Simulation summary

Within optB88-vdW//rev-vdW-DF2, Al(CH3CH(CH2)CH3)F(ads) → Al(CH3CH(CH2)CH3)(ads) + F(ads) on γ-TiAl(110) (Al termination) (remark: the same calculation in rev-vdW-DF2 missed its lab check) is found to have a barrier height from the adsorbed reactant to the transition state of 0.39 eV. Within HSE06 on r²SCAN geometries, interstitial H (charge 0; with a neutral H atom or a hole on O) in amorphous mixed oxide of indium, gallium and zinc in the atomic proportions 1:1:2 (remark: not checked against measurements; a learned potential made the glass; such forms are almost never the stable ones; some sites aren't minima in HSE06; most sites ionize in HSE06) is found to have an rms width of the whole ESR spectrum from In, Ga and H hyperfine splittings (mean of 10 sites) of 19.8 mT, a square root of the second central moment of the full In, Ga and H EPR hyperfine pattern, minimum over 10 sites of 13.8 mT, a SD of the complete ESR hyperfine pattern from In, Ga and H (maximum of 10 sites) of 32.7 mT and a 1σ variation in the total rms hyperfine broadening of the ESR spectrum by In, Ga and H nuclei over 10 sites of 5.4 mT. Within HSE06-D3(BJ)//r²SCAN+rVV10 with a ωB97M-V cluster correction, the etch step (*Ge)2(*GeH)Si(OH) + HCl(g) → (*Ge)2(*GeH)SiCl + H2O(g) (HCl replacing OH) on Si0.5Ge0.5(100) fully covered by OH–Si–Ge–H dimers, with the adsorbates on alternating sides of the row (Si site with initial bond lengths Si-O 1.66 Å and Si-Ge 2.39, 2.39, 2.46 Å, breaking the 1.66 Å bond, 1.22 nm² cell) (remark: not checked against measurements; one random arrangement of the alloy) is found to have an energy change on adsorption of the intact reactant (negative if bound) of -0.41 eV, an energy of the separated products relative to the separated reactants of -0.23 eV, an energy change on forming the adsorbed products from the separated reactants of -0.63 eV and a desorption energy of the gas-phase product of 0.41 eV. Within ωB97M-V//r²SCAN+rVV10, Ti(NMe2)4 adsorbed on amorphous InGaZnO4 with 6.9 OH per nm² (molecular adsorption, coverage 0.86 nm⁻²) (remark: not checked against measurements; one small patch, and a learned potential made the glass; the surface is metastable, as it has a lower form) is found to have an E_ads (negative for stable adsorption) of -2.27 eV. Within r²SCAN, scandium-doped GaN, hexagonal BN-like polymorph with planarity enforced, 25% cation-site doping (epitaxially strained to the (0001) plane of the wurtzite phase at +1% biaxial strain, single Ga36Sc12N48 SQS) (remark: not checked against measurements) is found to have a film energy relative to the wurtzite-type film of 334.9 meV per formula unit. hcp Mg (P63/mmc) (r2SCAN structure) was studied in r²SCAN + Boltzmann transport with a constant mean free path (remark: this method missed its lab check; the bands' parts of the mean Hall coefficient nearly cancel, so unequal scattering could change even its sign), where its Hall carrier concentration n_H at 295 K (from the magnitude of the mean R_H) equals 78.6 ×10²² cm⁻³ and its μ_Hall/ℓ (T = 295 K, MFP ℓ in nm) equals 0.0759 cm²/(V s). aqueous Si–N bond cleavage in SiF3-NHSiH3 (Si3N4 cluster model) by H2O with the assistance of HF (explicit solvation by 3 further H2O, 1 mol dm⁻³ etchant, by an associative mechanism) was studied in ωB97M-V/SMD//B3LYP-D4 (remark: this method missed its lab check; the vibrations don't confirm a saddle), where its electronic energy of the Si–O bond-forming first transition state with respect to the separated reactants equals -23.5 kJ/mol. Within harmonic transition-state theory on RPBE//rev-vdW-DF2, the reaction MoCp(NO)* → Mo(Cp)* + NO* on Mo(321) (remark: a lower path, on which other bonds change too, may exist) is found to have a log10 k_fwd (s⁻¹) at 200 °C of 11.9, a log10 k_fwd (s⁻¹) at 300 °C of 12.3, a log10 k_fwd (s⁻¹) at 400 °C of 12.6 and a log10 of the reverse rate constant in s⁻¹ at 300 °C, per site at unit coverages of 11.5. Within harmonic transition-state theory on rev-vdW-DF2, the reaction CH2C(C)OH* → CHC(C)OH* + H* on Rh(211) (remark: this method missed its lab check on barriers) is found to have a log10 k_fwd (s⁻¹) at 200 °C of 11.3, a log10 k_fwd (s⁻¹) at 300 °C of 11.6, a log10 k_fwd (s⁻¹) at 400 °C of 11.8 and a log10 of the reverse rate constant in s⁻¹ at 300 °C, per site at unit coverages of 6.9. the aqueous conversion of [Ba(HO2)(OH)(H2O)6] (distorted dodecahedral, singlet, ligand bound by 1 O, protonated at O) to [Ba(HO2)(OH)(H2O)3] (trigonal prismatic, singlet, ligand bound by 1 O and 1 OH, protonated at coordinated O) (balanced by liquid water; ligand, in any protonation state: peroxide) was studied in r²SCAN-D4/SMD//B3LYP-D4 with no outer waters (remark: not checked against measurements), where its standard Gibbs energy change (ΔG°, 25 °C) equals 4.3 kJ/mol. Within LDA, perovskite-type SrTiO3 ((001) film clamped to the lattice of SrVO3, space group I4cm, pseudocubic axes a ≤ b, single domain at 0 K and fixed strain) (remark: the same calculation in r2SCAN+rVV10 missed its lab check; seems to include a switch that may be irreversible; the cell is polar, so this may be a frozen ferroelectric's response; omits the quantum motion that keeps real SrTiO3 non-polar) is found to have a cross-plane relative permittivity ε_r from the D–E chord between ±1 MV/cm of 271, a P_ind normal to the film (E = 1 MV/cm, stiffer sense) of 5.94 μC/cm2 and an ESD (1 MV/cm, field normal to film, stiffer sense) of 2.70 J/cm³. Within RPBE//r²SCAN+rVV10, the ligand transfer F* + BCl3 → Cl* + BFCl2, which hands Cl to a top Al atom (originally bonded to 3 O and 3 F; already with 1 Cl in place of as many F) on fluorinated α-Al2O3(0001), with 15.3 F per nm² (1.37 nm² cell) (remark: r2SCAN+rVV10 missed its lab check on barriers; a surface atom is also pulled from its site) is found to have an activation energy from the adsorbed state of 1.89 eV, a transition-state energy vs. reactants at infinite separation of 2.09 eV and a reverse barrier from the adsorbed products of 0.14 eV. Within ωB97M-V//r²SCAN+rVV10, the reaction N-Ta(NtBu)(NEt2)2* + NH3 → N-Ta(NtBu)(NH2)(NEt2)* + HNEt2 (co-reactant's ligand exchange; following N-H* + Ta(NtBu)(NEt2)3 → N-Ta(NtBu)(NEt2)2* + HNEt2; the grafted Ta is bonded to one NH of the surface) on β-Si3N4 (0001) surface with NH2 and NH densities of 6.0 and 6.0 nm⁻², respectively (slab model with a 1.50 nm² lateral cell) (remark: r2SCAN+rVV10 missed its lab check on barriers) is found to have an activation energy from the adsorbed state of 1.12 eV, a saddle-point energy relative to the separated reactants of 0.58 eV, a reverse barrier from the adsorbed products of 0.52 eV and an E_a,overall incl. desorption (largest energy increase from any state to a later one) of 1.12 eV. Within DD-PBE0, N on O's site in amorphous Ga-Zn oxide (Ga:Zn = 1:5) (at an O site originally bonded to Ga at 1.80 Å, Zn at 1.89 Å, Zn at 1.98 Å) (remark: a learned potential made the glass; not checked against measurements, and a related check on crystals missed; one site in one model) is found to have a ΔE_rxn of O vacancy filling (½N2 reference, charge 0 → -1, E_F = E_C, negative when favored) of 0.22 eV and a ΔE_rxn of O vacancy filling (½N2 reference, charge +2 → -1, E_F = E_C, negative when favored) of -1.60 eV. Within HISS, a Li substitutional on Ga next to H at an interstitial site in GaN (spin magnetic moments of 1 and 0 μB in charge states 0 and -1, respectively) (remark: such values missed their lab check) is found to have a vertical PL energy, conduction band electron captured by the defect at q = 0 of 2.26 eV, a vertical photoionization energy for electron emission from charge state -1 of 3.86 eV, a vertical emission energy for radiative hole capture at charge state -1 of 0.20 eV and an E_abs for hole photoemission to the valence band from q = 0 (vertical) of 1.80 eV. Re_W in freestanding 1L WSe2 (2H phase, biaxial strain ε = +4%) was studied in rev-vdW-DF2 (remark: depends on the cell's size; a lower bound, as the guest's own compounds aren't counted; not checked against measurements), where its formation enthalpy of the neutral defect, ΔH_f(q = 0), W-rich, Re chemical potential set by hcp Re equals 1.33 eV and its formation enthalpy of the neutral defect, ΔH_f(q = 0), Se-rich, Re chemical potential set by hcp Re equals -0.02 eV. Within PBE0-D3(BJ)/SMD//B3LYP-D4, the aqueous cleavage of the Si-O bond of Si(OCH3)2(CH=CH2)-OCH3 by OH⁻ (explicit solvation by 3 further H2O, 1 mol dm⁻³ etchant, by an associative mechanism) (remark: this method missed its lab check) is found to have a G(reactant complex) − G(separated reactants) at 25 °C of 34.1 kJ/mol, a first transition-state free energy referenced to the reactants at infinite separation (silicon–oxygen bond formation, 25 °C) of 75.6 kJ/mol, a Gibbs free energy of the intermediate (adduct) relative to the separated reactants at 25 °C of 30.0 kJ/mol, a relative Gibbs energy of TS2 (Si-O cleavage and H transfer, 25 °C, separated reactants = 0) of 45.9 kJ/mol and a relative free energy of the product complex (PC) at 25 °C, with the sum of the isolated reactants set to zero of -14.5 kJ/mol. Within ωB97X-D3(BJ), gaseous Mo(C2Me2)(CO)4⁺ (doublet, cation of: (2-butyne)tetracarbonylmolybdenum) is found to have an E_ZPE of 3.263 eV. Within transition-state theory on rev-vdW-DF2//r²SCAN+rVV10, Mo(CO)6 adsorbed on a full inhibitor layer of benzotriazole (bound by benzotriazole + OH* → C6H4N3* + H2O; 2.1 per nm²), less one molecule per cell, on amorphous SiO2 with 4.1 OH per nm² (1.45 nm² cell) (remark: not checked against measurements; one patch of a glass that a learned potential made; the reference layer relaxed to a lower form; the slab has a lower form; with estimated vibrations) is found to have an activation energy for molecular desorption from the Arrhenius equation at 250 °C of 0.38 eV, a log10[k_des,mol (s⁻¹)] at 150 °C of 11.8 and a log10[k_des,mol (s⁻¹)] at 250 °C of 12.7. the gas-phase reaction InEt2(hmds) → InHEt(hmds) + C2H4 (hmds: bis(trimethylsilyl)amido) was studied in ωB97M(2)//PBE0-D3(BJ) (remark: not checked against measurements), where its reaction enthalpy change, ΔH_rxn (298 K) equals 109.4 kJ/mol. Ni diffusing by the vacancy mechanism in HfN (Fm-3m) (substituting for Hf, as a complex with a vacant Hf site) was studied in RPBE on r²SCAN geometries (remark: not checked against measurements; activation energies built on it missed their lab check), where its activation energy for migration in three dimensions equals 2.66 eV and its highest saddle-point energy for solute jumps, relative to the most stable solute–vacancy pair equals 2.66 eV. the aqueous cleavage of the Si-Sn bond of SiF3-SnH3 (a cluster model of SiGeSn) by OH⁻ (3 further explicit waters, etchant at 1 mol/L, associative path) was studied in PBE0-D3(BJ)/SMD//B3LYP-D4 (remark: this method missed its lab check; rough, as its top isn't a saddle), where its Gibbs energy of activation at 25 °C taken as the largest increase from the reactants or any preceding minimum equals 37.8 kJ/mol and its log10 of the pseudo-first-order Eyring rate constant per bond in s⁻¹ at 25 °C and 1 mol/L etchant equals 6.2. Rh on La's site in hexagonal La2O3 (P-3m1) (with the pure elements as reservoirs) was studied in rev-vdW-DF2 with HSE06 band edges (remark: not checked against measurements), where its midgap formation energy equals 8.12 eV and its equilibrium charge state for a mid-gap Fermi level equals -2 e. Within DD-RSH-CAM, vanadium (V, which isn't a vacancy) on C's site in 3C-SiC (F-43m) is found to have a shortest V–C bond length, q = 0 of 2.16 angstrom and an off-centre displacement of the V atom at charge 0 of 1.29 angstrom. An O atom (neighbours Ga at 1.85 Å (which has 4 O), Zn at 1.89 Å (4 O), Zn at 1.94 Å (4 O)) in amorphous mixed oxide of indium, gallium and zinc in the atomic proportions 1:3:6 (pristine structure from quench run 3) was studied in LAK ΔSCF on r²SCAN geometries (remark: not checked against measurements; a learned potential made the glass), where its O 1s core-level binding energy shift relative to the O average in the defect-free film equals -0.18 eV. Within RPBE, NaCl-type LaS (remark: without dispersion, so weakly bound layers or chains may lie too far apart) is found to have a unit cell dimension a of 5.931 angstrom. As measured, it has a = 5.854 Å (cubic). Within RPBE, a Si dangling bond (backed by two Si and one Ge, a centre of the Pb family) near the interface of SiO2 on pseudomorphic Si0.75Ge0.25(001) with the in-plane lattice constant of Si (0.9 Å into the Si0.75Ge0.25 from interface 1, total charge 0, reaction: Si-H + H2O → Si-OH + H2) (remark: one path at one site in one model; an end point may not be fully relaxed; not checked against measurements) is found to have a transition-state energy relative to the isolated neutral passivated site and gas-phase H2O of 1.93 eV and an E_FS relative to isolated neutral passivated site + H2O(g) of 0.20 eV. Within rev-vdW-DF2//r²SCAN+rVV10, the reaction SiH3CH3(g) → SiH2CH3* + H* (dissociative adsorption; SiH2CH3 goes to the Sb atom and H to the Si atom) at the two atoms of one dimer (bare Si and bare Sb) on unpassivated, adsorbate-free Si(001) surface, 2×1 (slab model with a 2.36 nm² lateral cell) (remark: not checked against measurements) is found to have an energy of adsorption before reaction, with negative values for bound states of -0.45 eV and a reaction energy with the separated reactants as the zero of energy, to the product of -0.81 eV. A F substitutional on O next to a Hf-site vacancy in ZrHfO4 (Pc) (ordered alloy, lowest-energy configuration for each charge state) was studied in HSE (remark: not checked against measurements), where its Ω_rel for q = -3 with E_F at the valence-band maximum equals 7.4 Å^3, its relaxation volume in charge state -3 with the Fermi level at the conduction band minimum equals 2.1 Å^3, its ∂E^f/∂ε_biax, (001) plane, tensile ε > 0, q = -3, E_F = VBM equals -74 meV/% and its formation energy strain slope, uniaxial tension ∥ [100], q = -3, E_F − E_VBM = 0 equals 31 meV/%. Within r²SCAN, an In atom (with a share of the trapped electrons; neighbours O at 2.24, 2.24, 2.26, 2.26 and 2.30 Å; nearest metal In at 3.07 Å; 1.87 Å from the defect) at an O vacancy (charge 0; the missing O was bonded to 3 In; nearest metals In at 1.3 Å, In at 1.9 Å, In at 2.6 Å, In at 3.6 Å and Zn at 3.8 Å) in amorphous mixed oxide of indium, gallium and zinc in the atomic proportions 3:1:2 (remark: such values missed their lab check, which had only other elements; a learned potential made the glass) is found to have a ¹¹⁵In C_Q of -116 MHz and an asymmetry parameter of the nuclear quadrupole interaction of 0.25. Be and Hf co-doped wurtzite AlN (16.7% and 16.7% of cation sites, respectively) (cell relaxed to zero stress, single Al32Be8Hf8N48 SQS, all units switched together via the layered hexagonal phase) was studied in r²SCAN (remark: not checked against measurements), where its ferroelectric switching barrier equals 170.3 meV per formula unit, its E_reversed − E_initial (dopants fixed in place) equals -3.9 meV per formula unit and its P_sp (half the switching charge along c) equals 119.7 μC/cm2. CH2CH(a) → CH2(a) + CH(a) on the ruthenium (10-11) surface was studied in r²SCAN+rVV10//rev-vdW-DF2 (remark: the same calculation in rev-vdW-DF2 missed its lab check), where its barrier height from the adsorbed reactant to the transition state equals 0.79 eV.